(101)-oriented α-cristobalite SiO2 with a single-silanol surface concentration of 4.9 × 10¹⁴ cm⁻², C atom (bonded to H and 3 C; one of 3 alike) of intact adsorbed La(iPrCp)3, 0.61 nm⁻² coverage by r2SCAN on r2SCAN+rVV10 geometries → Bader effective charge of carbon in the ground state 0.07 e, atoms-in-molecules (AIM) charge on C with the core vacancy present and its charge counted -1.07 e, adsorbate's uptake of Bader electrons in response to core ionisation (overstates the charge transfer) 0.06, peak-to-peak variation of the initial-state carbon 1s shift among like atoms 0.34 eV